orthorhombic lanthanum nickel silicide (La$_3$NiSi$_3$) (space group Imm2, No. 44), (010) surface, 6.5 Å thin film / r²SCAN+rVV10 / γ$_{surf}$: 1.6 J/m²
trigonal Ga$_5$AlN$_5$As (space group P3, No. 143), substitutional indium impurity at the gallium site (In$_{\mathrm{Ga}}$) (site 3 of 3), 6.67% In doping / r²SCAN / median of the energy distribution of optical transitions: 6.555 eV
YMoN3 (space group Pmc21), (010) surface, 11.8 Å film / GW (G₀W₀@PBEsol) / theoretical bandgap energy: 2.3 eV
monoclinic CaYO$_2$Cl (010) surface (space group C2/m, No. 12), 7.9 Å thin film / LDA / EA: 2.1 eV
V$_2$CSn MAX phase (11$\bar{2}$0) surface, 6.2 Å thin film / HSE (remark: doubtful: it includes the strain energy of another functional's geometry) / γ$_{surf}$: 2.1 J/m²
hexagonal strontium palladium copper arsenide (Sr$_2$PdCuAs$_2$) (space group P$\bar{6}$m2, No. 187), (11$\bar{2}$0) surface, 4.2 Å thin film / HSE / theoretical bandgap energy: 0.0 eV
triclinic beryllium selenide (BeSe$_8$) (space group P1, No. 1), small pair separation / GGA-PBEsol (remark: doubtful: it includes the strain energy of another functional's geometry) / defect–defect interaction energy (negative if attractive): -0.789 eV
tetragonal intermetallic Mg$_2$TiSn (space group P4/mmm, No. 123), neutral tin vacancy defect (Vac$_{\mathrm{Sn}}$), relative to the pure elements, supercell of 32 atoms / HSE (remark: doubtful: it includes the strain energy of another functional's geometry) / E$_f$: 2.9 eV
Hf6IrSb2 (space group P31m), Bi substituting for Sb, 1 in 6 / r²SCAN+SOC (remark: doubtful: it includes the strain energy of another functional's geometry) / substitutional energy: 1.2 eV
U2Co2In (space group P4/mbm), (100) surface, 7.3 Å film / LDA / work function: 3.4 eV
CrTi3C2N2 (space group P4mm) / PBEsol+DMFT / largest paramagnetic-state d-shell local moment at long times: 2.442 Bohr magnetons / maximum short-time (τ = 0) d-shell moment: 2.822 Bohr magnetons
monoclinic Sn$_3$GeS$_3$Se$_5$ (space group Pm, No. 6), substitutional bromine impurity at the selenium site (Br$_{\mathrm{Se}}$) (site 1 of 5), on 1 of 10 sublattice sites / r²SCAN+D3(BJ) / a: 6.428 Å / b-axis lattice constant: 3.727 Å / cell parameter along the c axis: 12.36 Å / ⟨d⟩ from the doped site to its 3 NNs: 2.865 Å / volumetric strain based on volume per atom: 1.472 %
rhombohedral intermetallic ScPd$_3$Au$_3$ (10$\bar{1}$1) surface (space group R$\bar{3}$, No. 148), 11.8 Å thin film / HSE / theoretical bandgap energy: 0.0 eV
cubic intermetallic TaMn$_4$Rh (space group F$\bar{4}$3m, No. 216) / HISS (remark: doubtful: the average over energy may be far from the value at the Fermi level itself, and can even change the other way) / density of electronic states g(E) within roughly 0.4 eV on either side of the Fermi level: 0.749 states/eV per atom
tetragonal intermetallic LaY$_3$Pd$_{12}$ (space group P4/mmm, No. 123), neutral palladium vacancy defect (Vac$_{\mathrm{Pd}}$) (site 3 of 5), relative to the pure elements, supercell of 32 atoms / PET-MAD-S 1.6 (machine-learned potential) / E$_f$: 1.9 eV
orthorhombic tin germanide (SnGe$_{11}$) (space group C222, No. 21), neutral germanium vacancy defect (Vac$_{\mathrm{Ge}}$) (site 5 of 5), Sn-rich case, periodic cell with 24 atoms / revTPSS (remark: doubtful: it includes the strain energy of another functional's geometry) / E$_f$: 2.1 eV
monoclinic intermetallic Y$_3$Mg$_2$Ga (space group C2/m, No. 12) / GGA-PBEsol / density of electronic states g(E) within roughly 0.4 eV on either side of the Fermi level: 0.857 states/eV per atom / isotropic shear modulus μ (Hill approximation): 29.94 GPa / E$_{VRH}$: 75.38 GPa / VRH Poisson's ratio: 0.259 / v$_L$ (polycrystal): 4.613 km/s / transverse wave speed c$_T$ in a polycrystalline solid: 2.631 km/s
orthorhombic Ag$_2$CdSiS$_2$Se$_2$ (110) surface (space group Fmm2, No. 42), 14.1 Å thin film / PBEsol+D3 / theoretical bandgap energy: 0.6 eV
monoclinic scandium germanide (ScGe$_2$) (space group C2/c, No. 15), substitutional zirconium impurity at the scandium site (Zr$_{\mathrm{Sc}}$), on 1 of 10 sublattice sites / SevenNet-0 (machine-learned potential) / substitutional energy: -0.1 eV
CuAl11 (space group C2/m) / GGA-PBEsol / density of electronic states g(E) within roughly 0.4 eV on either side of the Fermi level: 0.390 states/eV per atom
orthorhombic cesium gold germanide (Cs$_3$AuGe$_4$) (space group Pmmn, No. 59) / GGA-PBEsol / enthalpy of formation: -0.3 eV per atom
hexagonal C2InSiZr4(11-20) (space group P-6m2, No. 187), t_film = 8.3 Å / HSE (remark: doubtful: it includes the strain energy of another functional's geometry) / γ$_{surf}$: 2.1 J/m²
tetragonal intermetallic Ti$_3$FeIr$_2$ (110) surface (space group P4/mmm, No. 123), 4.1 Å thin film / HSE / density of electronic states g(E) within roughly 0.2 eV on either side of the Fermi level: 0.573 states/eV per atom / spin polarization around the Fermi energy: 1.88 % / largest local magnetic moment (spin contribution): 3.072 Bohr magnetons
rhombohedral intermetallic Ag$_3$Zn$_2$Al$_6$ (space group R$\bar{3}$m, No. 166), substitutional tin impurity at the zinc site (Sn$_{\mathrm{Zn}}$), on 1 of 8 sublattice sites / AM05 (remark: doubtful: it includes the strain energy of another functional's geometry) / substitutional energy: 0.6 eV